Computed values

RPBE//r2SCAN+rVV10 run on clean Ru(0001), reaction Ru(tmm)(CO)3 → C7H5O3Ru* + H* (by C-H scission; Ru(tmm)(CO)3 = tricarbonyl(trimethylenemethane)ruthenium), lateral cell area: 1.01 nm² (remark: not checked against measurements) finished: ΔE_rxn (separated reactants → adsorbed products) = -1.01 eV
LC-ωPBE-D3(BJ)/SMD//B3LYP-D4 with no outer waters run on the aqueous equilibrium [TeOF2(OH)3]⁻ + HF ⇌ [TeOF3(OH)2]⁻ + H2O (remark: not checked against measurements, and ωB97M-V/SMD's mean absolute error on binding constants is 8.1 log units) finished: logarithm of the equilibrium constant (log_10 K) at 25 °C = 4.1
RPBE//rev-vdW-DF2 run on dissociation of adsorbed AlCl4 into AlCl3* and Cl* on Al-terminated RuAl(100) (remark: this method puts whole depositions too far uphill) finished: reaction energy at infinite separation of the adsorbed species = -0.18 eV
B2GP-PLYP-D3(BJ)//ωB97X-D3(BJ) run on gas-phase dissociative electron attachment e⁻ + W(NtBu)2 → W(NtBu) + NtBu⁻ (remark: not checked against measurements; spin-contaminated) finished: Eth (thermochemical, 0 K) = 5.47 eV
r2SCAN + defect scattering theory run on Ru2Al3 (space group I4/mmm), Ru self-interstitial (Ru_i) (remark: not checked against measurements) finished: average residual resistivity per at.% over crystal directions, dilute limit = 62.3 μΩ cm per at.%, residual resistivity increase per at.% of defects along [100], dilute limit = 36.3 μΩ cm per at.%, Δρ0,c per at.% in the dilute limit = 114 μΩ cm per at.%
PBE0-D3(BJ)/SMD//B3LYP-D4 run on Hf–O bond cleavage by HF in the hafnium silicate cluster model HfF3-OSi(OH)3 in aqueous solution, 3 additional explicit water molecules, 1 M etchant, pathway in which the metal first binds the incoming group (remark: this method missed its lab check; the metal has fewer neighbors than in many solids, so may react far more easily than its film; the metal may hold too few waters; ωB97M-V's barriers on metals are below measured ones; forms with a further bridge, which can be much lower, were left out) finished: Gibbs free energy of activation ΔG‡ at 25 °C for the greatest climb from the reactants or any previously reached minimum = 42.9 kJ mol⁻¹, log10(k_Eyring/s⁻¹) per bond at 25 °C with 1 mol/L etchant = 5.3
HSE06 run on a Si dangling bond (backed by three Si) near the interface of Al-doped HfO2/SiO2 on Si(001), 0.7 Å into the Si from interface 4, the lower (001) face of Si against SiO2, Fermi level at the VBM of Si, against H2 molecules (remark: one site in one model; not checked against measurements) finished: E_form(q = +1) with respect to the H-passivated site = 1.00 eV, E_form(q = 0) with respect to the H-passivated site = 1.08 eV, E_form(q = -1) with respect to the H-passivated site = 2.05 eV
rev-vdW-DF2 with HSE06 band edges run on ordered Ge0.25Si0.75 (space group P-4m2), P replacing Ge (P_Ge), ordered alloy, elemental reference states for all atomic chemical potentials (remark: not checked against measurements) finished: formation energy with the Fermi level at midgap = -0.11 eV, thermodynamically stable charge state at EF = E_VBM + Eg/2 = 1 e
r²SCAN run on amorphous InGaZnO4 quenched at 270 K/ps, Ga atom (bonded to 4 O; to 5 O without the defect; 2.39 Å from the defect) at an O vacancy holding two H (charge +2; as one H on metal and a hydroxyl; the missing O was bonded to 2 In and 2 Ga; nearest metals Ga at 1.8 Å, In at 2.0 Å, Ga at 2.4 Å, In at 2.6 Å and In at 3.7 Å) (remark: not checked against measurements; a learned potential made the glass; without the cell's charged background, about 0.2 eV higher per unit of positive charge; with the core hole its sign may differ) finished: initial-state Ga 1s core-level binding energy shift relative to the Ga average in the defect-free film = 0.65 eV, initial-state Ga 1s core-level binding energy shift relative to the same atom in the defect-free structure = 0.35 eV
r²SCAN run on zinc-blende SiGe (space group F-43m), P on Ge's site next to interstitial O, an ordered alloy, in its lowest form at each charge (remark: not checked against measurements) finished: relaxation volume in charge state -1 with the Fermi level at the valence band maximum = -0.1 Å^3, trace of the relaxation volume tensor for q = -1, EF at the CBM = 2.7 Å^3, min. slope of formation energy vs. (001) biaxial tensile strain across orientational variants of the defect, q = -1, EF = VBM = -20 meV/%, maximum dE_f/dε over defect orientations for biaxial tensile strain in the (001) plane, q = -1, EF at the VBM = 42 meV/%, rate of change of the formation energy with uniaxial-stress tensile strain along [110], q = -1, Fermi energy at the valence band edge, lowest value over orientations = -10 meV/%, max ∂E_form/∂ε for [110] uniaxial stress, tension positive, maximum taken over orientations, charge state q = -1, εF = VBM = 36 meV/%
HSE06 (relaxed in HSE06) + transition-state theory with r2SCAN prefactors run on interstitial H in a non-crystalline In-Ga-Zn mixed oxide (In:Ga:Zn = 2:2:1 by moles of metal), 168-atom model no. 7 (remark: a learned potential made the glass; the activation energy is too high, to judge by measurements) finished: Arrhenius activation energy of the defect diffusivity (q = +1, 100–400 °C) = 1.18 eV, log D0 (base 10, D0 in cm²/s) from the Arrhenius relation D = D0 exp(-Ea/kT), q = +1, 100 to 400 °C = -1.4
GGA-PBEsol run on P at an interstitial site in the Σ9(114)[1-10] symmetric tilt grain boundary of bcc W, P at one atom per 0.21 nm² of GB, loading along the GB normal at 0 K, no Poisson relaxation, 34-site bicrystal cell, narrowest dimension 4.5 Å, GB separation 13 Å, strain from clean bicrystal length L0, σ > 0 in tension (remark: not fully relaxed) finished: normal stress σn (ε = 15%) = 17.8 GPa
r2SCAN+rVV10 run on borophosphosilicate glass (Si28B6P4O75, B:P:Si = 3:2:14), one NH3 molecule, at the saddle point of the bottleneck found in one amorphous cell, encircled by 9 Si, 1 P and 10 O atoms, centered 2.12 Å from the closest unperturbed network atom, H and O making the closest contact at 1.93 Å (remark: the glass is a bond-switching model; a lower path may be missing) finished: harmonic wavenumber ν̃ of the 7th highest guest mode in a rigid glass matrix = 540 cm⁻¹, harmonic wavenumber ν̃ of the 8th highest guest mode in a rigid glass matrix = 390 cm⁻¹, harmonic wavenumber ν̃ of the 9th highest guest mode in a rigid glass matrix = 350 cm⁻¹, harmonic wavenumber ν̃ of the 10th highest guest mode in a rigid glass matrix = 310 cm⁻¹, harmonic wavenumber ν̃ of the 11th highest guest mode in a rigid glass matrix = 220 cm⁻¹
RPBE run on rock-salt TiC (space group Fm-3m), Pt on Ti's site (remark: not checked against measurements) finished: relaxation volume = 1.2 Å^3, slope of the defect formation energy versus biaxial strain in the (001) plane (tensile positive) = -27 meV/%, strain derivative of the defect formation energy under uniaxial tension along [100] = -11 meV/%
GGA-PBEsol run on tetragonal (P42/nmc) ZrO2 with Si on 12.5% of the cation sites, with the dopants filling adjacent cation planes in turn, normal to the polar phase's b axis, stress-free, Zr28Si4O64 cell (remark: not checked against measurements) finished: average high-frequency dielectric constant ε∞ = 5.38
PBEsol (partly with r2SCAN force constants) + T-matrix and Boltzmann transport run on monoclinic HfO2 (space group P21/c), C on O's site, threefold O site, charge -2, no free-carrier scattering, 1e20 defects/cm³ (remark: the same calculation in r2SCAN missed its lab check on dopants that give free carriers; the defect's scattering is probably a little low; the host's anharmonic force constants fit less well than usual) finished: defect contribution to the mean phonon scattering rate at 1.5 THz = 4.5 ns⁻¹, defect contribution to the mean phonon scattering rate at 2 THz = 28 ns⁻¹, defect contribution to the mean phonon scattering rate at 3 THz = 65 ns⁻¹, defect contribution to the mean phonon scattering rate at 4 THz = 52 ns⁻¹, defect contribution to the mean phonon scattering rate at 6 THz = 75 ns⁻¹, defect contribution to the mean phonon scattering rate at 8 THz = 110 ns⁻¹